NdTeCl (P4/nmm, no. 129) / r2SCAN+rVV10 / volume: 27.1 Å³ per atom